Calculated properties

r2SCAN gives TiCoBi (F-43m, no. 216) (remark: signs depend on the cell's orientation) an electrons' part of the Pockels coefficient (r41) of 0.16 pm/V.

r2SCAN gives LiIO3 (P63) (remark: signs depend on the cell's orientation) an electrons' part of the Pockels coefficient (r33) of 2.83 pm/V, an electrons' part of the Pockels coefficient (r51) of 2.32 pm/V, an electrons' part of the Pockels coefficient (r13) of 2.01 pm/V and an electrons' part of the Pockels coefficient (r41) of 0.00 pm/V.

r2SCAN and r2SCAN+rVV10 predicts that ordered In0.5Al0.5PS4 (P222, no. 16) (remark: signs depend on the cell's orientation) has an electrons' part of the Pockels coefficient (r41) of -0.75 pm/V, an electrons' part of the Pockels coefficient (r52) of -0.78 pm/V and an electrons' part of the Pockels coefficient (r63) of -0.69 pm/V.

r2SCAN gives Mg2TiSnO6 (R3, no. 146) (remark: signs depend on the cell's orientation) an electrons' part of the Pockels coefficient (r33) of 1.87 pm/V, an electrons' part of the Pockels coefficient (r51) of 0.20 pm/V, an electrons' part of the Pockels coefficient (r11) of -0.39 pm/V, an electrons' part of the Pockels coefficient (r22) of -0.41 pm/V, an electrons' part of the Pockels coefficient (r13) of 0.19 pm/V and an electrons' part of the Pockels coefficient (r41) of 0.00 pm/V.

r2SCAN gives BaCaTi2O6 (Amm2) (remark: signs depend on the cell's orientation) an electrons' part of the Pockels coefficient (r42) of -2.24 pm/V, an electrons' part of the Pockels coefficient (r51) of -2.32 pm/V, an electrons' part of the Pockels coefficient (r23) of -1.97 pm/V, an electrons' part of the Pockels coefficient (r13) of -2.02 pm/V and an electrons' part of the Pockels coefficient (r33) of 0.20 pm/V.

r2SCAN gives LiCdPO4 (Pna21, no. 33) (remark: signs depend on the cell's orientation) an electrons' part of the Pockels coefficient (r23) of -0.05 pm/V, an electrons' part of the Pockels coefficient (r13) of -0.01 pm/V, an electrons' part of the Pockels coefficient (r42) of -0.04 pm/V, an electrons' part of the Pockels coefficient (r33) of 0.04 pm/V and an electrons' part of the Pockels coefficient (r51) of -0.01 pm/V.

r2SCAN predicts that PbB4O7 (Pmn21, no. 31) (remark: signs depend on the cell's orientation) has an electrons' part of the Pockels coefficient (r13) of 0.45 pm/V, an electrons' part of the Pockels coefficient (r33) of -0.63 pm/V, an electrons' part of the Pockels coefficient (r42) of 0.45 pm/V, an electrons' part of the Pockels coefficient (r23) of 0.45 pm/V and an electrons' part of the Pockels coefficient (r51) of 0.44 pm/V.

r2SCAN predicts that La3YSc4O12 (Pm) (remark: signs depend on the cell's orientation) has an electrons' part of the Pockels coefficient (r62) of 0.09 pm/V, an electrons' part of the Pockels coefficient (r33) of 0.05 pm/V, an electrons' part of the Pockels coefficient (r11) of -0.14 pm/V, an electrons' part of the Pockels coefficient (r23) of 0.02 pm/V, an electrons' part of the Pockels coefficient (r42) of 0.02 pm/V and an electrons' part of the Pockels coefficient (r13) of -0.04 pm/V.

r2SCAN predicts that NaNd3GeS7 (P63, no. 173) (remark: signs depend on the cell's orientation) has an electrons' part of the Pockels coefficient (r33) of 0.11 pm/V, an electrons' part of the Pockels coefficient (r13) of -0.32 pm/V, an electrons' part of the Pockels coefficient (r51) of -0.31 pm/V and an electrons' part of the Pockels coefficient (r41) of 0.00 pm/V.

r2SCAN gives ordered Mg0.5Zn0.5SiAs2 (I-4, no. 82) (remark: signs depend on the cell's orientation) an electrons' part of the Pockels coefficient (r63) of -3.27 pm/V, an electrons' part of the Pockels coefficient (r41) of -3.20 pm/V, an electrons' part of the Pockels coefficient (r13) of -0.01 pm/V and an electrons' part of the Pockels coefficient (r51) of -0.01 pm/V.

r2SCAN and r2SCAN+rVV10 gives Tl4SiS4 (Cc, no. 9) (remark: signs depend on the cell's orientation) an electrons' part of the Pockels coefficient (r11) of -1.32 pm/V, an electrons' part of the Pockels coefficient (r31) of -0.13 pm/V, an electrons' part of the Pockels coefficient (r13) of -0.40 pm/V, an electrons' part of the Pockels coefficient (r51) of -0.38 pm/V, an electrons' part of the Pockels coefficient (r42) of -0.89 pm/V and an electrons' part of the Pockels coefficient (r62) of -0.01 pm/V.

r2SCAN and r2SCAN+rVV10 predicts that SrAs2O4 (C2, no. 5) (remark: signs depend on the cell's orientation) has an electrons' part of the Pockels coefficient (r22) of -0.35 pm/V, an electrons' part of the Pockels coefficient (r32) of 0.03 pm/V, an electrons' part of the Pockels coefficient (r12) of 0.16 pm/V, an electrons' part of the Pockels coefficient (r61) of 0.14 pm/V, an electrons' part of the Pockels coefficient (r52) of 0.03 pm/V and an electrons' part of the Pockels coefficient (r43) of 0.02 pm/V.

r2SCAN gives BeCdGe2As4 (I-4, no. 82) (remark: signs depend on the cell's orientation) an electrons' part of the Pockels coefficient (r41) of 3.71 pm/V, an electrons' part of the Pockels coefficient (r63) of 3.85 pm/V, an electrons' part of the Pockels coefficient (r51) of 0.78 pm/V and an electrons' part of the Pockels coefficient (r13) of 0.80 pm/V.

r2SCAN and r2SCAN+U gives CoInTeO6 (P312, no. 149) (remark: signs depend on the cell's orientation) an electrons' part of the Pockels coefficient (r22) of 0.87 pm/V and an electrons' part of the Pockels coefficient (r41) of 0.00 pm/V.

r2SCAN predicts that NaB(OH)4 (P212121, no. 19) (remark: signs depend on the cell's orientation) has an electrons' part of the Pockels coefficient (r52) of 0.09 pm/V, an electrons' part of the Pockels coefficient (r41) of 0.09 pm/V and an electrons' part of the Pockels coefficient (r63) of 0.09 pm/V.

r2SCAN gives Ba2TiOF6 (Cc, no. 9) (remark: signs depend on the cell's orientation) an electrons' part of the Pockels coefficient (r33) of 2.47 pm/V, an electrons' part of the Pockels coefficient (r11) of -1.36 pm/V, an electrons' part of the Pockels coefficient (r31) of -1.12 pm/V, an electrons' part of the Pockels coefficient (r51) of 0.87 pm/V, an electrons' part of the Pockels coefficient (r53) of -1.03 pm/V and an electrons' part of the Pockels coefficient (r13) of 0.94 pm/V.